Computed values

manganese(III) arsenate (MnAsO4) (space group P21/c, No. 14) was studied in r²SCAN+U, where its elastic tensor component C44 equals 61.1 GPa, its elastic tensor component C55 equals 51.5 GPa, its elastic tensor component C66 equals 38.3 GPa, its elastic tensor component C15 equals -19.7 GPa, its elastic tensor component C25 equals -15.8 GPa and its elastic tensor component C35 equals -34.9 GPa.
Within DFT (r2SCAN), K2N2SO5 (space group Pnma, No. 62) is found to have a B/G ratio of 1.84, a longitudinal sound velocity of 4.58 km s⁻¹, a S-wave velocity VS of 2.57 km s⁻¹, an average sound speed v_avg of 2.86 km s⁻¹, a Debye temp. of 353 K and a κL,min of 0.93 W/m-K.